Simulation summary

TiGe (Cmcm) by r2SCAN+SOC → density of states N(E) averaged over approximately EF ± 0.2 eV 0.473 states/eV per atom, mean Fermi speed 2.841 10⁵ m/s
Ti2Pt (I4/mmm) by DFT-PBEsol → density of states N(E) averaged over approximately EF ± 0.2 eV 0.601 states/eV per atom, mean Fermi speed 4.669 10⁵ m/s, arithmetic mean of the Voigt and Reuss shear moduli 79.92 GPa, Young's modulus (Voigt–Reuss–Hill average) 208.4 GPa, C11 260.7 GPa, C12 144.4 GPa
CuFeSr2O6 (R-3) by MVS → density of states N(E) averaged over approximately EF ± 0.2 eV 0.459 states/eV per atom, degree of spin polarisation around EF -49.42 %, highest spin moment of any atom 2.915 μ_B
InRhIrTa (I-4m2), in the unit cell of ZrIrRhIn by r2SCAN-L → density of states N(E) averaged over approximately EF ± 0.2 eV 0.845 states/eV per atom, mean Fermi speed 2.300 10⁵ m/s
PdRuTi4 (P4/mmm), biaxial ε∥ = -2%, (001) plane by MS-PBEl (remark: doubtful: the average over energy may be far from the value at the Fermi level itself, and can even change the other way) → density of states N(E) averaged over approximately EF ± 0.2 eV 0.712 states/eV per atom
Al2BaC2 (P-3m1) by DFT (LDA) → density of states N(E) averaged over approximately EF ± 0.2 eV 0.327 states/eV per atom
HgTiHf (P4/nmm), in the unit cell of HfTiAg by vdW-DF-cx → density of states N(E) averaged over approximately EF ± 0.2 eV 1.037 states/eV per atom
LaYGa2Zn2 (P-3m1) by WC → density of states N(E) averaged over approximately EF ± 0.2 eV 0.548 states/eV per atom
Pt3SeS3Te2 (P3m1), +2.4% biaxial strain in the (0001) plane by rVV10 → density of states N(E) averaged over approximately EF ± 0.2 eV 0.434 states/eV per atom, strain energy 11.73 meV atom⁻¹, average in-plane stress (σxx + σyy)/2 (tensile > 0) 3.591 GPa
Nb4B2SnTe (P-6m2), uniaxial strain ∥ [11-20]: +1.2% by DFT-HSE06 → density of states N(E) averaged over approximately EF ± 0.2 eV 0.325 states/eV per atom, strain energy 1.528 meV atom⁻¹, uniaxial stress (+ tensile, − compressive) 2.429 GPa
HgGeSb2 (R-3m) by DFT-r2SCAN → density of states N(E) averaged over approximately EF ± 0.2 eV 0.501 states/eV per atom, mean Fermi speed 9.904 10⁵ m/s
tungsten diarsenide (WAs2) (C2/m), uniaxial strain ∥ [010]: +2% by DFT-PBEsol → density of states N(E) averaged over approximately EF ± 0.2 eV 0.397 states/eV per atom, strain energy 4.155 meV atom⁻¹, uniaxial stress (+ tensile, − compressive) 3.774 GPa
Al3CuNiRu (Amm2) by DFT-r2SCAN → density of states N(E) averaged over approximately EF ± 0.2 eV 0.497 states/eV per atom, intraband plasma frequency ωp (isotropic average) 4.457 eV, orientation-averaged ρλ product 11.11 10⁻¹⁶ Ω m²
BaCu4Sb2 (Cmmm) by r2SCAN+SOC → density of states N(E) averaged over approximately EF ± 0.2 eV 0.370 states/eV per atom
CdPd2Zr (Fm-3m), in the unit cell of ZrPd2In by MS2 → density of states N(E) averaged over approximately EF ± 0.2 eV 0.619 states/eV per atom, mean Fermi speed 5.171 10⁵ m/s
TiZrSSe3 (P3m1), on the lattice of TiPtSSe3 by BEEF-vdW (remark: doubtful: it relaxed to a cell whose proportions differ from the given one's by over 8%) → density of states N(E) averaged over approximately EF ± 0.2 eV 0.167 states/eV per atom
MoMn3 (Immm), biaxial ε∥ = -1.6%, (001) plane by TM → density of states N(E) averaged over approximately EF ± 0.2 eV 1.105 states/eV per atom, mean Fermi speed 2.721 10⁵ m/s, degree of spin polarisation around EF 45.31 %, highest spin moment of any atom 1.742 μ_B
NiCu2In (P4/mmm) by optB86b-vdW → density of states N(E) averaged over approximately EF ± 0.2 eV 0.478 states/eV per atom, mean Fermi speed 6.064 10⁵ m/s
VHf3C4 (I4/mmm) by DFT-PBEsol → density of states N(E) averaged over approximately EF ± 0.2 eV 0.354 states/eV per atom, arithmetic mean of the Voigt and Reuss shear moduli 188.8 GPa, Young's modulus (Voigt–Reuss–Hill average) 455.1 GPa, C11 544.7 GPa, C12 108.7 GPa, C13 114.1 GPa
AlV2 (Cmcm), at 9 gigapascals by DFT-PBEsol → density of states N(E) averaged over approximately EF ± 0.2 eV 0.867 states/eV per atom
B3GaAs4 (P3m1) by DFT-PBEsol → density of states N(E) averaged over approximately EF ± 0.2 eV 0.113 states/eV per atom
Pt2TaS2Se4 (P3m1) by r2SCAN+rVV10 → density of states N(E) averaged over approximately EF ± 0.2 eV 0.259 states/eV per atom
Sc2Ru2Al (Immm) by OFR2 → density of states N(E) averaged over approximately EF ± 0.2 eV 0.676 states/eV per atom
PtZn5V2 (C222) by DFT-PBEsol → density of states N(E) averaged over approximately EF ± 0.2 eV 0.782 states/eV per atom, degree of spin polarisation around EF 38.09 %, arithmetic mean of the Voigt and Reuss shear moduli 31.52 GPa, Young's modulus (Voigt–Reuss–Hill average) 87.41 GPa, highest spin moment of any atom 1.209 μ_B, Poisson's ratio (Hill) 0.387